DFT results

formula  case  method  remark  result
methylated a-SiO2 representing SiOCH, with surface densities of 2.8 nm⁻² for Si-CH3 and 1.4 nm⁻² for OH  reaction [C4H9O3P]H* + Ru(EtCp)(dmpd) → [C4H9O3P]Ru(EtCp)* + Hdmpd (Ru(EtCp)(dmpd) = (2,4-dimethylpentadienyl)(ethylcyclopentadienyl)ruthenium) at a full inhibitor layer of butylphosphonic acid (bound by BuPO3H2 + OH* → PC4H10O3* + H2O; 0.7 per nm²), 1.45 nm² slab cell, gas phase at 10 Pa  transition-state theory on r²SCAN+rVV10  not checked against measurements; from a constrained structure, not a true saddle; one patch of a glass that a learned potential made; the slab may have a lower form; the top may be a constrained point on the way into the layer; with estimated vibrations  log10 of the net turnover frequency in s⁻¹ at 150 °C, neglecting competing reactions -11.0; log10 of the net turnover frequency in s⁻¹ at 250 °C, neglecting competing reactions -9.1; log10 of the net turnover frequency in s⁻¹ at 350 °C, neglecting competing reactions -7.8
clean Mo(110)  reaction [C4H9S]* + MoO2Br2 → Br* + [C4H9S]MoO2Br* at a full inhibitor layer of butanethiol (bound by BuSH → C4H9S* + ½ H2; 5.9 per nm²), 1.54 nm² slab cell, gas phase at 10 Pa  transition-state theory on rev-vdW-DF2//r²SCAN+rVV10  not checked against measurements; from a constrained structure, not a true saddle; other bonds change too; the adsorbed precursor is ionized, so this holds only at about one per cell; the top may be a constrained point on the way into the layer; with estimated vibrations  log10 of the net turnover frequency in s⁻¹ at 250 °C, neglecting competing reactions -16.3; log10 of the net turnover frequency in s⁻¹ at 400 °C, neglecting competing reactions -12.9; log10 of the net turnover frequency in s⁻¹ at 550 °C, neglecting competing reactions -10.7
clean (010) surface of orthorhombic NiSi (Pnma, b < a and b < c)  reaction [C6H5N]H* + Hf(NMe2)4 → [C6H5N]Hf(NMe2)3* + HNMe2 (Hf(NMe2)4 = tetrakis(dimethylamido)hafnium) at a full inhibitor layer of aniline (bound by aniline → C6H6N* + H*; 2.7 per nm²), less one molecule per cell,, 1.13 nm² slab cell, gas phase at 10 Pa  transition-state theory on r²SCAN+rVV10  not checked against measurements; the slab has a lower form; with estimated vibrations  log10 of the net turnover frequency in s⁻¹ at 150 °C, neglecting competing reactions -0.6; log10 of the net turnover frequency in s⁻¹ at 250 °C, neglecting competing reactions -1.9; log10 of the net turnover frequency in s⁻¹ at 350 °C, neglecting competing reactions -2.7
NiAl(110) (clean surface)  reaction MoO2Cl2 → MoO2Cl* + Cl* at a full inhibitor layer of butanethiol (bound by BuSH → C4H9S* + ½ H2; 6.5 per nm²), 0.92 nm² slab cell, gas phase at 10 Pa  transition-state theory on optB88-vdW//r²SCAN+rVV10  not checked against measurements; a product has no bond to the surface, and might desorb; an inhibitor lifts off the surface, over an unknown barrier; from a constrained structure, not a true saddle; includes a rearrangement of the surface; the inhibitors move aside, over an unknown barrier; the product can fall back, so it assumes a further step that takes 1 s; the top may be a constrained point on the way into the layer; with estimated vibrations  log10 of the net turnover frequency in s⁻¹ at 250 °C, neglecting competing reactions -5.8; log10 of the net turnover frequency in s⁻¹ at 400 °C, neglecting competing reactions -6.8; log10 of the net turnover frequency in s⁻¹ at 550 °C, neglecting competing reactions -8.0
amorphous HfO2 with 6.7 OH/nm²  reaction [C5H7O2]* + Hf(MeCp)2Me2 → Me* + [C5H7O2]Hf(MeCp)2Me* (Hf(MeCp)2Me2 = dimethylbis(methylcyclopentadienyl)hafnium) at a full inhibitor layer of acetylacetone (enol) (bound by Hacac + OH* → C5H7O2* + H2O; 3.3 per nm²), 1.19 nm² slab cell, gas phase at 10 Pa  transition-state theory on optB88-vdW//r²SCAN+rVV10  not checked against measurements; from a constrained structure, not a true saddle; one patch of a glass that a learned potential made; the final products' energy is unknown; with estimated vibrations  log10 of the net turnover frequency in s⁻¹ at 150 °C, neglecting competing reactions -27.3; log10 of the net turnover frequency in s⁻¹ at 250 °C, neglecting competing reactions -22.7; log10 of the net turnover frequency in s⁻¹ at 350 °C, neglecting competing reactions -19.5
clean W(110)  reaction [C4H9S]* + LaCp3 → C5H5* + [C4H9S]La(C5H5)2 (LaCp3 = tris(cyclopentadienyl)lanthanum) at a full inhibitor layer of butanethiol (bound by BuSH → C4H9S* + ½ H2; 6.1 per nm²), 1.48 nm² slab cell, gas phase at 10 Pa  transition-state theory on rev-vdW-DF2//r²SCAN+rVV10  not checked against measurements; an inhibitor lifts off the surface, over an unknown barrier; from a constrained structure, not a true saddle; the final products' energy is unknown; with estimated vibrations  log10 of the net turnover frequency in s⁻¹ at 150 °C, neglecting competing reactions -89.2; log10 of the net turnover frequency in s⁻¹ at 250 °C, neglecting competing reactions -72.7; log10 of the net turnover frequency in s⁻¹ at 350 °C, neglecting competing reactions -61.4
wurtzite-type CoO(0001) surface with a bridging OH coverage of 5.7 nm⁻² (model of the native oxide of Co)  reaction HfCp(NMe2)3 → Hf(C5H5)(NMe2)2* + NMe2* (HfCp(NMe2)3 = (cyclopentadienyl)tris(dimethylamido)hafnium), 1.40 nm² slab cell, gas phase at 10 Pa  transition-state theory on rev-vdW-DF2//r²SCAN+rVV10  this method missed its lab check on sticking probabilities; a lower path may exist; includes a rearrangement of the surface; the product can fall back, so it assumes a further step that takes 1 s; this method nearly closes the oxide's gap; with estimated vibrations  log10 of the net turnover frequency in s⁻¹ at 150 °C, neglecting competing reactions -0.4; log10 of the net turnover frequency in s⁻¹ at 250 °C, neglecting competing reactions -4.1; log10 of the net turnover frequency in s⁻¹ at 350 °C, neglecting competing reactions -6.6; log10 of the net turnover frequency in s⁻¹ at 450 °C, neglecting competing reactions -8.3
clean Ru(0001)  reaction [C3H4F3S]* + Hf(NMe2)4 → NMe2* + [C3H4F3S]Hf(NMe2)3 (Hf(NMe2)4 = tetrakis(dimethylamido)hafnium) at a full inhibitor layer of CF3C2H4SH (bound by CF3C2H4SH → C3H4SF3* + ½ H2; 5.7 per nm²), less one molecule per cell,, 1.57 nm² slab cell, gas phase at 10 Pa  transition-state theory on optB88-vdW//r²SCAN+rVV10  not checked against measurements; a surface atom is drawn up, over an unknown barrier; from a constrained structure, not a true saddle; the final products' energy is unknown; the reference layer relaxed to a lower form; with estimated vibrations  log10 of the net turnover frequency in s⁻¹ at 150 °C, neglecting competing reactions -59.1; log10 of the net turnover frequency in s⁻¹ at 250 °C, neglecting competing reactions -49.1; log10 of the net turnover frequency in s⁻¹ at 350 °C, neglecting competing reactions -42.2
TiN(100) (clean surface)  reaction [C4H9S]* + GaMe3 → Me* + [C4H9S]GaMe2 (GaMe3 = trimethylgallium) at a full inhibitor layer of butanethiol (bound by BuSH → C4H9S* + ½ H2; 5.6 per nm²), less one molecule per cell,, 1.78 nm² slab cell, gas phase at 10 Pa  transition-state theory on optB88-vdW//r²SCAN+rVV10  not checked against measurements; from a constrained structure, not a true saddle; in the adsorbed product the ligand only bridges to the surface; the products lie above the transition state; the reference layer relaxed to a lower form; the separated products may be too high; the top may be a constrained point on the way into the layer; with estimated vibrations  log10 of the net turnover frequency in s⁻¹ at 150 °C, neglecting competing reactions -14.8; log10 of the net turnover frequency in s⁻¹ at 250 °C, neglecting competing reactions -10.9; log10 of the net turnover frequency in s⁻¹ at 350 °C, neglecting competing reactions -8.2
clean Cu(110)  reaction [C6H5N]H* + Hf(NMe2)4 → [C6H5N]Hf(NMe2)3* + HNMe2 (Hf(NMe2)4 = tetrakis(dimethylamido)hafnium) at a full inhibitor layer of aniline (bound by aniline → C6H6N* + ½ H2; 3.7 per nm²), 1.08 nm² slab cell, gas phase at 10 Pa  transition-state theory on optB88-vdW//r²SCAN+rVV10  not checked against measurements; a lower path may exist; an unconfirmed saddle; the separated products may be too high; with estimated vibrations  log10 of the net turnover frequency in s⁻¹ at 150 °C, neglecting competing reactions -17.1; log10 of the net turnover frequency in s⁻¹ at 250 °C, neglecting competing reactions -14.8; log10 of the net turnover frequency in s⁻¹ at 350 °C, neglecting competing reactions -13.3
β-Si3N4(0001) with 6.0 OH and 6.0 NH per nm², carrying the product of O-H* + Mo(PhEt)2 → O-Mo(PhEt)(PhEt·H)*  reaction Mo(PhEt)(PhEt·H)* + H2 → MoH(PhEt)* + PhEt·H2, 1.50 nm² cell, gas at 10 Pa  transition-state theory on optB88-vdW//r²SCAN+rVV10  not checked against measurements; a higher saddle may lie on the way; a lower path may exist; the reference surface relaxed to a lower form; the slab has a lower form; the surface rearranged as it relaxed; with estimated vibrations  log10 of the net turnover frequency in s⁻¹ at 150 °C, neglecting competing reactions -8.2; log10 of the net turnover frequency in s⁻¹ at 250 °C, neglecting competing reactions -6.0; log10 of the net turnover frequency in s⁻¹ at 350 °C, neglecting competing reactions -4.5; log10 of the net turnover frequency in s⁻¹ at 450 °C, neglecting competing reactions -3.5
amorphous Al2O3 with 7.2 × 10¹⁴ F atoms/cm²  reaction Hf(OtBu)4 → Hf(OtBu)3* + OtBu* (Hf(OtBu)4 = tetrakis(tert-butoxo)hafnium), 2.22 nm² slab cell, gas phase at 10 Pa  transition-state theory on r²SCAN+rVV10  this method missed its lab check on sticking probabilities; a higher saddle may lie on the way; an unconfirmed saddle; includes a rearrangement of the surface; one patch of a glass that a learned potential made; the slab has a lower form; with estimated vibrations  log10 of the net turnover frequency in s⁻¹ at 150 °C, neglecting competing reactions 4.1; log10 of the net turnover frequency in s⁻¹ at 250 °C, neglecting competing reactions 4.0; log10 of the net turnover frequency in s⁻¹ at 350 °C, neglecting competing reactions 4.0; log10 of the net turnover frequency in s⁻¹ at 450 °C, neglecting competing reactions 4.0
bare C54-TiSi2(001) slab  reaction Hf(NMe2)4 → C8H23HfN4* + H* (by C-H scission; Hf(NMe2)4 = tetrakis(dimethylamido)hafnium) at a full inhibitor layer of butanethiol (bound by BuSH → C4H9S* + H*; 5.1 per nm²), less one molecule per cell,, 1.57 nm² slab cell, gas phase at 10 Pa  transition-state theory on optB88-vdW//r²SCAN+rVV10  not checked against measurements; a product has no bond to the surface, and might desorb; an unconfirmed saddle; assumes that the H is carried off; the slab has a lower form; with estimated vibrations  log10 of the net turnover frequency in s⁻¹ at 150 °C, neglecting competing reactions -20.5; log10 of the net turnover frequency in s⁻¹ at 250 °C, neglecting competing reactions -18.0; log10 of the net turnover frequency in s⁻¹ at 350 °C, neglecting competing reactions -16.2
amorphous MoO3 with 4.1 OH per nm² (a model of molybdenum's native oxide), carrying the product of O-H* + Ru(acac)3 → O-Ru(acac)2* + Hacac  reaction Ru(acac)2* + H2 → RuH(acac)* + Hacac, 1.46 nm² slab cell, gas phase at 10 Pa  transition-state theory on HSE06-D3(BJ)//r²SCAN+rVV10  not checked against measurements; one patch of a glass that a learned potential made; the precursor's own reaction is doubtful  log10 of the net turnover frequency in s⁻¹ at 150 °C, neglecting competing reactions -14.8; log10 of the net turnover frequency in s⁻¹ at 250 °C, neglecting competing reactions -11.5; log10 of the net turnover frequency in s⁻¹ at 350 °C, neglecting competing reactions -9.3; log10 of the net turnover frequency in s⁻¹ at 450 °C, neglecting competing reactions -7.6
hydroxylated hexagonal La2O3(0001), with 10.0 OH per nm²  reaction Ru(dmbd)(CO)3 → Ru(dmbd)(CO)2* + CO (Ru(dmbd)(CO)3 = tricarbonyl(2,3-dimethylbutadiene)ruthenium), 1.20 nm² cell, gas at 10 Pa  transition-state theory on r²SCAN+rVV10  this method missed its lab check on sticking probabilities; a lower path may exist; the slab has a lower form; the surface has many forms, and lower ones may exist  log10 of the net turnover frequency in s⁻¹ at 150 °C, neglecting competing reactions -9.1; log10 of the net turnover frequency in s⁻¹ at 250 °C, neglecting competing reactions -7.6; log10 of the net turnover frequency in s⁻¹ at 350 °C, neglecting competing reactions -6.6; log10 of the net turnover frequency in s⁻¹ at 450 °C, neglecting competing reactions -5.9
Cl/Si(100)-(2×1) at one Cl per dimer atom  reaction Cl* + MoOCl4 → MoOCl5* (bound by one of its O in the place of that Cl), 1.18 nm² slab cell, gas phase at 10 Pa  transition-state theory on rev-vdW-DF2//r²SCAN+rVV10  this method missed its lab check on sticking probabilities; the product can fall back, so it assumes a further step that takes 1 s; with estimated vibrations  log10 of the net turnover frequency in s⁻¹ at 150 °C, neglecting competing reactions -13.4; log10 of the net turnover frequency in s⁻¹ at 250 °C, neglecting competing reactions -13.2; log10 of the net turnover frequency in s⁻¹ at 350 °C, neglecting competing reactions -13.1; log10 of the net turnover frequency in s⁻¹ at 450 °C, neglecting competing reactions -13.0
hydroxylated monoclinic ZrO2(-111), with 4.5 bridging OH per nm², carrying the product of Ru(chd)(CO)3 → Ru(chd)(CO)2* + CO  reaction Ru(chd)(CO)2* + H2 → Ru(chd)(CO)(H2)* + CO, 1.33 nm² slab cell, gas phase at 10 Pa  transition-state theory on ωB97M-V//r²SCAN+rVV10  not checked against measurements  log10 of the net turnover frequency in s⁻¹ at 150 °C, neglecting competing reactions -9.2; log10 of the net turnover frequency in s⁻¹ at 250 °C, neglecting competing reactions -6.6; log10 of the net turnover frequency in s⁻¹ at 350 °C, neglecting competing reactions -4.9; log10 of the net turnover frequency in s⁻¹ at 450 °C, neglecting competing reactions -3.6
clean Co(0001)  reaction CoCp(CO)2 → Co(CO)2* + C5H5* (CoCp(CO)2 = dicarbonyl(cyclopentadienyl)cobalt) at a full inhibitor layer of (dimethylamino)trimethylsilane (bound by SiMe3(NMe2) → SiC5H14N* + ½ H2; 2.0 per nm²), less one molecule per cell,, 1.47 nm² slab cell, gas phase at 10 Pa  transition-state theory on r²SCAN+rVV10  not checked against measurements; from a constrained structure, not a true saddle; other bonds change too; the product can fall back, so it assumes a further step that takes 1 s; with estimated vibrations  log10 of the net turnover frequency in s⁻¹ at 150 °C, neglecting competing reactions -1.0; log10 of the net turnover frequency in s⁻¹ at 250 °C, neglecting competing reactions -0.7; log10 of the net turnover frequency in s⁻¹ at 350 °C, neglecting competing reactions -0.5
amorphous RuO2 film on Ru(0001) bearing 3.8 OH/nm² (model of the native oxide on Ru)  reaction C4H12NSi* + H2 → C4H13NSi + H* at a full inhibitor layer of bis(dimethylamino)dimethylsilane (bound by SiMe2(NMe2)2 + H* → SiC4H12N* + C2H7N; 1.9 per nm²), 1.57 nm² slab cell, gas phase at 10 Pa  transition-state theory on optB88-vdW//r²SCAN+rVV10  r2SCAN+rVV10 missed its lab check on layers' densities and losses; its electronic state is in doubt; one patch of a glass that a learned potential made; the loss may only thin the layer; the reference surface relaxed to a lower form; with estimated vibrations  log10 of the net turnover frequency in s⁻¹ at 150 °C, neglecting competing reactions -21.9; log10 of the net turnover frequency in s⁻¹ at 250 °C, neglecting competing reactions -16.2; log10 of the net turnover frequency in s⁻¹ at 350 °C, neglecting competing reactions -12.8; log10 of the net turnover frequency in s⁻¹ at 450 °C, neglecting competing reactions -10.4
bare W-terminated (0001) surface of WC  reaction [C6H5N]H* + HfCl4 → [C6H5N]HfCl3* + HCl at a full inhibitor layer of aniline (bound by aniline → C6H6N* + ½ H2; 3.4 per nm²), 0.88 nm² slab cell, gas phase at 10 Pa  transition-state theory on r²SCAN+rVV10  not checked against measurements; from a constrained structure, not a true saddle; the layer has a lower form; the products lie above the transition state; with estimated vibrations  log10 of the net turnover frequency in s⁻¹ at 150 °C, neglecting competing reactions -6.4; log10 of the net turnover frequency in s⁻¹ at 250 °C, neglecting competing reactions -4.9; log10 of the net turnover frequency in s⁻¹ at 350 °C, neglecting competing reactions -4.0
hydrogen-passivated Si0.5Ge0.5(100)-(2×1) surface with a single H on every dimer atom  reaction Si-H* + GeCl4 → Si-GeCl3* + HCl, 1.22 nm² slab cell, gas phase at 10 Pa  transition-state theory on rev-vdW-DF2//r²SCAN+rVV10  this method missed its lab check on sticking probabilities; one random arrangement of the alloy; other bonds change too; with estimated vibrations  log10 of the net turnover frequency in s⁻¹ at 150 °C, neglecting competing reactions -13.3; log10 of the net turnover frequency in s⁻¹ at 250 °C, neglecting competing reactions -10.7; log10 of the net turnover frequency in s⁻¹ at 350 °C, neglecting competing reactions -8.8; log10 of the net turnover frequency in s⁻¹ at 450 °C, neglecting competing reactions -7.5
clean Pt(111)  reaction HfCl4 → HfCl3* + Cl* at a full inhibitor layer of trimethoxy(propyl)silane (bound by Si(nPr)(OMe)3 → SiC6H15O3* + ½ H2; 1.8 per nm²), 1.67 nm² slab cell, gas phase at 10 Pa  transition-state theory on r²SCAN+rVV10  not checked against measurements; from a constrained structure, not a true saddle; the product can fall back, so it assumes a further step that takes 1 s; the top may be a constrained point on the way into the layer; with estimated vibrations  log10 of the net turnover frequency in s⁻¹ at 150 °C, neglecting competing reactions -0.2; log10 of the net turnover frequency in s⁻¹ at 250 °C, neglecting competing reactions -0.5